First-principles data

When Ba3BiN2 in Cmcm is calculated with r2SCAN+rVV10, the average Ba Bader charge is 1.25 e, the average Bi Bader charge is -1.89 e and the average N Bader charge is -0.93 e. We ran DFT (r2SCAN) on Pd2HfIn in Fm-3m and found that its average Pd Bader charge is -1.03 e, its average Hf Bader charge is 1.75 e and its average In Bader charge is 0.32 e. When Ni3ZnSi2 in P6/mmm is calculated with DFT (r2SCAN), the average Ni Bader charge is -0.43 e, the average Zn Bader charge is 0.43 e and the average Si Bader charge is 0.44 e. We ran r2SCAN+U on MgNi₂F₆ in P3̄1m, No. 162 and found that its average Mg Bader charge is 1.81 e, its average Ni Bader charge is 1.49 e and its average F Bader charge is -0.80 e. We ran DFT (r2SCAN) on TaW4Mo in P21/m and found that its average Ta Bader charge is 0.75 e, its average W Bader charge is -0.14 e and its average Mo Bader charge is -0.17 e. We ran r2SCAN+rVV10 on Fr₃InP₂ in Ibam, No. 72 and found that its average Fr Bader charge is 0.69 e, its average In Bader charge is 0.76 e and its average P Bader charge is -1.41 e. We ran r2SCAN+rVV10 on CsKTl₂Cl₄ in P2/m, No. 10 and found that its average Cs Bader charge is 0.84 e, its average K Bader charge is 0.86 e, its average Tl Bader charge is 0.73 e and its average Cl Bader charge is -0.79 e. When La2Ag4InSn3 in P-4m2 is calculated with DFT (r2SCAN), the average La Bader charge is 1.55 e, the average Ag Bader charge is -0.57 e, the average In Bader charge is 0.08 e and the average Sn Bader charge is -0.29 e. We ran DFT (r2SCAN) on Pd₇InAs₂ in I4/mmm, No. 139 and found that its average Pd Bader charge is -0.16 e, its average In Bader charge is 0.84 e and its average As Bader charge is 0.14 e. We ran r2SCAN+rVV10 on PtBi2 in Pbca and found that its average Pt Bader charge is -0.85 e and its average Bi Bader charge is 0.43 e. We ran r2SCAN+rVV10 on KAmSe2 in R-3m and found that its average K Bader charge is 0.80 e, its average Am Bader charge is 1.65 e and its average Se Bader charge is -1.22 e. We ran DFT (r2SCAN) on Ba₂Ni₉B₆ in R3̄c, No. 167 and found that its average Ba Bader charge is 1.23 e, its average Ni Bader charge is -0.04 e and its average B Bader charge is -0.35 e. We ran r2SCAN+rVV10 on NaTl₃Pa₂Te₆ in C2/m, No. 12 and found that its average Na Bader charge is 0.85 e, its average Tl Bader charge is 0.49 e, its average Pa Bader charge is 1.88 e and its average Te Bader charge is -1.01 e. When Y₆Ag₅Sn in Immm, No. 71 is calculated with DFT (r2SCAN), the average Y Bader charge is 1.59 e, the average Ag Bader charge is -1.55 e and the average Sn Bader charge is -1.79 e. We ran DFT (r2SCAN) on Zr₂VPd₉ in P4/mmm, No. 123 and found that its average Zr Bader charge is 1.81 e, its average V Bader charge is 1.25 e and its average Pd Bader charge is -0.54 e. When SrNiCuSi in P-3m1 is calculated with DFT (r2SCAN), the average Sr Bader charge is 1.35 e, the average Ni Bader charge is -0.59 e, the average Cu Bader charge is -0.41 e and the average Si Bader charge is -0.34 e. We ran r2SCAN+rVV10 on RhAuBi₆ in R3̄, No. 148 and found that its average Rh Bader charge is -0.68 e, its average Au Bader charge is -0.66 e and its average Bi Bader charge is 0.22 e. We ran DFT (r2SCAN) on La₂Ir₄InSn₃ in P4̄m2, No. 115 and found that its average La Bader charge is 1.66 e, its average Ir Bader charge is -1.30 e, its average In Bader charge is 0.49 e and its average Sn Bader charge is 0.47 e. When YAu₄Bi in P6/mmm, No. 191 is calculated with DFT (r2SCAN), the average Y Bader charge is 1.83 e, the average Au Bader charge is -0.54 e and the average Bi Bader charge is 0.34 e. When Rb₅PaSe₅ in C2/m, No. 12 is calculated with r2SCAN+rVV10, the average Rb Bader charge is 0.78 e, the average Pa Bader charge is 2.21 e and the average Se Bader charge is -1.22 e. We ran DFT (r2SCAN) on AgNO3 in R-3c and found that its average Ag Bader charge is 0.82 e, its average N Bader charge is 0.89 e and its average O Bader charge is -0.57 e. When Zr₂RhZn in P4/mmm, No. 123 is calculated with DFT (r2SCAN), the average Zr Bader charge is 1.38 e, the average Rh Bader charge is -1.70 e and the average Zn Bader charge is -1.05 e. When Sr2Pd12Ga7 in P-6 is calculated with DFT (r2SCAN), the average Sr Bader charge is 1.41 e, the average Pd Bader charge is -0.49 e and the average Ga Bader charge is 0.44 e. When Ni(NH₃)₂Br₂ in C2/m, No. 12 is calculated with r2SCAN+U+rVV10, the average Ni Bader charge is 1.12 e, the average N Bader charge is -1.16 e, the average H Bader charge is 0.41 e and the average Br Bader charge is -0.65 e.